1. Cs2N2F in C2/m: r2SCAN D_calc 4.021 g/cm3, mean nearest-neighbour distance 2.256 angstrom, a-axis length 7.795 angstrom, unit-cell edge length b 4.237 angstrom, lattice constant c 8.432 angstrom, β (conventional cell) 111.9 °
2. Al2In3N3Sb2 in No. 44: WC density of states N(E) averaged over approximately EF ± 0.2 eV 0.183 states/eV per atom
3. Pd2Pt7La3 in No. 166: r2SCAN heat of formation -1.01 eV/atom
4. SnMg8Si3O16 in No. 6: r2SCAN mean bond length between the Sn site and its 4 nearest neighbours 1.938 angstrom
5. HgZn5Se3Te3 in No. 156, at 1.5 gigapascals: HLE16 onset of the high-absorption region (α ≥ 10/μm) 3.066 eV, reflectance (589 nm) 21.41 %, real refractive index (589 nm) 2.708, extinction coefficient k at 589 nm 0.188, real refractive index (193 nm) 2.305, extinction coefficient k at 193 nm 1.580
6. In2YNaI6 in No. 146: WC me* 1.39 mₑ
7. Nb4Zn3 in P6/mmm: mBEEF (remark: doubtful) density of states N(E) averaged over approximately EF ± 0.2 eV 0.595 states/eV per atom
8. Al2InN2Sb in No. 8: mBEEF density of states N(E) averaged over approximately EF ± 0.2 eV 0.181 states/eV per atom
9. ZrHfSe2Te2 in No. 164, (0001) in-plane biaxial strain of +1%, no out-of-plane cell relaxation: HSE06+D3(BJ) calculated bandgap 0.34 eV
10. C6H4F8N2O6 in P-1: rVV10 (remark: doubtful) me* 7.63 mₑ
11. La2Sc6SbAs7 in Imm2: PBEsol average volume per atom 22.7 Å3/atom
12. AlWTi2 in No. 123: r2SCAN θD from elastic constants 415.3 K
13. MnCu2AgSe4 in No. 40: MACE-MPA-0 (machine-learned potential) incompressibility 55 GPa
14. AlGa3N2As2 in No. 156: r2SCAN+SOC average volume per atom 16.3 Å3/atom
15. MoY2Pb3O9 in No. 164: r2SCAN-L (remark: doubtful: it includes the strain energy of another functional's geometry) heat of formation -2.29 eV/atom
16. Na3Li5MnO6 in Cmc21: PBE+U average volume per atom 12.1 Å3/atom